Simulation summary

Within DFT-r2SCAN, rhombohedral Ba₂Pd₆SiB [R-3m] is found to have an absolute value of eQV_zz/h at the palladium nucleus of 136 MHz, a highest Pd NQR frequency of 40.7 MHz, a principal component of the electric field gradient at the silicon site of -5.18 ×10²¹ V/m², an EFG asymmetry (Si) of 0.00, a principal component of the electric field gradient at the boron site of 0.33 ×10²¹ V/m² and an EFG asymmetry (B) of 0.00.
V5Mo2Cr2 [P-1] was studied in DFT-r2SCAN, where its absolute value of eQV_zz/h at the chromium nucleus equals 1.39 MHz and its highest Cr NQR frequency equals 0.747 MHz.
Within DFT-r2SCAN, tetragonal BaMgRu₂Ge₂ [P4mm] is found to have an absolute value of eQV_zz/h at the magnesium nucleus of 0.900 MHz, a highest Mg NQR frequency of 0.270 MHz, a principal component of the electric field gradient at the ruthenium site of 5.36 ×10²¹ V/m², an EFG asymmetry (Ru) of 0.12, an absolute value of eQV_zz/h at the ruthenium nucleus of 59.6 MHz and a highest Ru NQR frequency of 17.8 MHz.
Within DFT-r2SCAN, tetragonal ScGa₂Ge [P4/mmm] is found to have an absolute value of eQV_zz/h at the gallium nucleus of 19.3 MHz, a highest Ga NQR frequency of 10.3 MHz, a principal component of the electric field gradient at the germanium site of 14.4 ×10²¹ V/m², an EFG asymmetry (Ge) of 0.00, an absolute value of eQV_zz/h at the germanium nucleus of 68.3 MHz and a highest Ge NQR frequency of 11.4 MHz.
Within DFT-r2SCAN, EuGdAl3O7 [P21] is found to have an absolute value of eQV_zz/h at the gadolinium nucleus of 627 MHz and a highest Gd NQR frequency of 316 MHz.
rhombohedral NiRu₂IrAl₄ [R-3m] was studied in DFT-r2SCAN, where its absolute value of eQV_zz/h at the ruthenium nucleus equals 5.90 MHz and its highest Ru NQR frequency equals 1.77 MHz.
orthorhombic Hf₅Ge₂Sb₂ [Cmce] was studied in DFT-r2SCAN, where its absolute value of eQV_zz/h at the antimony nucleus equals 89.5 MHz and its highest Sb NQR frequency equals 26.0 MHz.
Within r2SCAN+U+rVV10, triclinic RbTl₂TiI₆ [P1] is found to have an absolute value of eQV_zz/h at the titanium nucleus of 48.5 MHz and a highest Ti NQR frequency of 10.4 MHz.